DFT results

Au3In4Bi3 [P3m1], substitutional Zn impurity at the Au site (ZnAu) (next to 3 Au and 4 In), 1 in every 9 substituted
functional: MS-B86bl
remark: doubtful: it includes the strain energy of another functional's geometry
substitution energy: 0.24 eV

hexagonal-diamond Ge [P63/mmc], Fe substituting for Ge, 1 in 48
functional: DFT-r2SCAN
substitution energy: 2.30 eV

Mg7Y3Ru [P63/mmc], substitutional Ir impurity at the Ru site (IrRu), 1 in every 4 substituted
functional: vdW-DF2
substitution energy: -1.10 eV

ordered Mg0.375Zn0.625S0.625Se0.375 [Pm], substitutional Cl impurity at the Se site (ClSe) (site 3 of 3), 1 in every 6 substituted
functional: DFT-r2SCAN
substitution energy: 1.50 eV

Ca2RhNi3Sb4 [C222], substitutional Pd impurity at the Ni site (PdNi) (4-fold site), 1 in every 9 substituted
functional: DFT-HSE06
substitution energy: -0.94 eV

tungsten diphosphide (WP2) [Cmc21], substitutional Rh impurity at the W site (RhW), 1 in every 12 substituted
functional: mBEEF
remark: doubtful: it includes the strain energy of another functional's geometry
substitution energy: 0.56 eV

Ti2NbMo3N6 [R3], substitutional Zr impurity at the Ti site (ZrTi) (site 1 of 2), 1 in every 8 substituted
functional: r²SCAN+SOC
substitution energy: 0.66 eV

Ag4Cu3Al [P3m1], substitutional Zn impurity at the Al site (ZnAl), 1 in every 4 substituted
functional: MACE-MPA-0 (machine-learned potential)
substitution energy: 0.00 eV

B8N3P4As [Pmm2], substitutional Al impurity at the B site (AlB) (site 1 of 6), 1 in every 32 substituted
functional: SCAN+rVV10
remark: doubtful: it includes the strain energy of another functional's geometry
substitution energy: 0.16 eV

ordered Cd0.4Zn0.6Te [Cm], substitutional Cu impurity at the Cd site (CuCd) (site 2 of 2), 1 in every 6 substituted
functional: r²SCAN+D3(BJ)
substitution energy: 1.37 eV

In3Se4 [R-3m], substitutional Co impurity at the In site (CoIn) (3-fold site), 1 in every 12 substituted
functional: r²SCAN+rVV10
remark: doubtful
substitution energy: 1.08 eV

TiTaPtAl3 [Amm2], substitutional Au impurity at the Pt site (AuPt), 1 in every 6 substituted
functional: r²SCAN+rVV10
substitution energy: 0.97 eV